[r²SCAN] Ir2CuZn5 in I4/mmm, neutral Ir-on-Cu antisite, 32-atom cell: average nearest-neighbor outward relaxation at the defect site = 0.017 Å, maximum host-atom displacement = 0.114 Å
[HSE] V3Ti2Si4 in P21/c, no. 14, (010) surface plane, 6.4 Å thick film: theoretical energy gap = 0.00 eV
[optB88-vdW] Al2Co3WTi2Ge in Pm, no. 6 (remark: doubtful: it includes the strain energy of another functional's geometry): formation enthalpy = -0.30 eV per atom
[HSE] Cs2MnBr6 in Fm-3m, (111) surface, 12.2 Å film: theoretical energy gap = 1.39 eV
[r2SCAN+rVV10] Cu2Mg in P63/mmc, no. 194, Ag on the Mg site, site fraction 1/12: electronic DOS in a window of about ±0.4 eV centered on the Fermi energy = 0.357 states/eV per atom
[optB86b-vdW] Al6InYN8 in Pm, no. 6, neutral N vacancy (site 2 of 8), 32-site supercell (remark: doubtful: the moment doesn't fit the electron count, so bands are partly filled on this k-mesh): theoretical largest spacing between adjacent energy levels near the Fermi level = 1.627 eV, theoretical gap between the highest occupied and lowest unoccupied levels = 0.000 eV
[HISS+SOC] CuInTe2 in Pmn21, (100) surface, 6.6 Å film: ionization potential (IP) = 5.43 eV
[r²SCAN] FeYC in P42/mmc, no. 131, Lu on the Y site, site fraction 1/8: substitution energy = -0.01 eV
[LDA] Ti3Co2Al3 in P-62m, neutral Ti-on-Al antisite, 24-atom cell, from the pure elements (remark: doubtful: it includes the strain energy of another functional's geometry): formation energy E_f = 1.40 eV
[HSE12] Mg2SeI2 in R-3m, sheet, 3 layers: theoretical energy gap = 3.79 eV
[GGA-PBEsol] Al2Ru5Ta2Ti in P4/mmm, no. 123, (110) surface plane, 8.7 Å thick film: surface energy σ = 2.64 J/m^2
[HSE] In3Pd2 in P-3m1, no. 164, Ag on the Pd site, site fraction 1/12: substitution energy = 1.47 eV
[GGA-PBEsol] Cd4MgSe5, (010) surface slab, roughly 9 Å in thickness, corresponding to a {110} face of the cubic parent: theoretical energy gap = 1.60 eV
[GGA-PBEsol] Rb2GeClBr3 in Immm, no. 71, (100) surface plane, 12.9 Å thick film: ionization potential (IP) = 4.62 eV
[GGA-PBEsol] Ag3SF2 in Immm, no. 71, (010) surface plane, 4.9 Å thick film: electronic DOS in a window of about ±0.2 eV centered on the Fermi energy = 0.240 states/eV per atom
[HSE] GaAlSSe2 in Cc: theoretical energy gap = 3.26 eV
[LDA] Zn2SeTe in P3m1, no. 156, Cl on the Te site (site 3 of 4), site fraction 1/12 (remark: doubtful: it includes the strain energy of another functional's geometry): substitution energy = 0.27 eV
[LDA] Ag3Ni2Co3 in Cmmm, no. 65 (remark: doubtful: the cell and its end members may not have kept one structure): mixing enthalpy with respect to Cmmm Ni5Ag3 and Cmmm Co5Ag3 = 16.63 meV/atom
[GGA-PBEsol] Hf2S in P63/mmc, Re substituting for Hf, 1 in 16: substitution energy = 2.21 eV
[PET-MAD-S 1.6 (machine-learned potential)] Al3VZr2 in R-3m, no. 166, neutral vanadium vacancy, 24 atoms per supercell, pure elements as reference: formation energy E_f = 1.63 eV
[LDA] Ta2MgO6 in P42/mnm, no. 136, Ag on the Mg site, site fraction 1/4 (remark: doubtful: it includes the strain energy of another functional's geometry): substitution energy = 6.84 eV
[LDA] InGaSbBi in I212121: electronic DOS in a window of about ±0.4 eV centered on the Fermi energy = 0.102 states/eV per atom
[r²SCAN] Au5Ba in P6/mmm, no. 191, (10-10) surface plane, 4.0 Å thick film: surface energy σ = 1.02 J/m^2
[r2SCAN+D3(BJ)] Y2H2BrI3 in P3m1, no. 156, neutral Ar in an interstitial position, 32-site supercell: maximum host-atom displacement = 0.346 Å